Within r²SCAN+rVV10, the reaction Ga(CH3)3(g) → Ga(CH3)2* + CH3* (dissociative adsorption) at two atoms of one trimer (bare As and bare As) on InAs (111)B (clean, 2x2 reconstruction) (1.92 nm² surface cell) is found to have a d(Ga–As) at the TS (bond formed) of 2.62 Å, a d(C–As) at the TS (bond formed) of 2.31 Å, a d(Ga–C) at the TS (bond cleaved) of 2.38 Å and a lower bound on the magnitude of the imaginary frequency at the transition state of 217 cm^-1.